At the GGA-PBE level, Rb2AgInCl6 double perovskite (Fm-3m) shows a birefringence Δn (n$_e$ − n$_o$) of 0.000. At the GGA-PBEsol level, Ga$_3$AlN$_4$ (Pm-3m) shows a birefringence Δn (n$_e$ − n$_o$) of 0.000. At the GGA-PBEsol level, Cu3AgI4 (P-43m) shows a birefringence Δn (n$_e$ − n$_o$) of 0.000. According to GGA-PBE, spinel MgRh2O4 (Fd-3m) has a birefringence Δn (n$_e$ − n$_o$) of 0.000. According to GGA-PBE, Zn$_3$CdSe$_4$ (P-43m) has a birefringence Δn (n$_e$ − n$_o$) of 0.000. According to PBEsol+U, ZnSrBaTeO$_6$ (F-43m) has a birefringence Δn (n$_e$ − n$_o$) of 0.000. At the GGA-PBEsol level, Cu$_4$IBr$_3$ (P-43m) shows a birefringence Δn (n$_e$ − n$_o$) of 0.000. According to GGA-PBEsol, spinel ZnIn2O4 (Fd-3m) has a birefringence Δn (n$_e$ − n$_o$) of 0.000. According to GGA-PBE, Al4AsP3 (P-43m) has a birefringence Δn (n$_e$ − n$_o$) of 0.000. According to GGA-PBEsol, MgSr$_3$Se$_4$ (Pm-3m) has a birefringence Δn (n$_e$ − n$_o$) of 0.000. According to GGA-PBE, half-Heusler SnCoV has a birefringence Δn (n$_e$ − n$_o$) of 0.000. According to GGA-PBE, NiTiSi (F-43m) has a birefringence Δn (n$_e$ − n$_o$) of 0.000.